Formula  Space group  Functional  Remark  Result
PdAuCu3  C2/c, monoclinic  PBEsol  without LO-TO splitting  highest Γ-point phonon frequency 236 cm⁻¹
VMoPt8  P4/m  HSE06  without LO-TO splitting  highest Γ-point phonon frequency 206 cm⁻¹
RuB  Immm  r²SCAN  -  length of lattice vector a 2.915 Å; lattice parameter b 4.935 Å; lattice parameter c 5.702 Å; mass density 9.061 g/cc; mean nearest-neighbour (NN) spacing 1.967 Å
hcp Fe  P63/mmc, hexagonal  HSE06  -  density of states within about 0.2 eV of the Fermi energy 0.814 states/eV per atom; average Fermi velocity 5.186 10⁵ m/s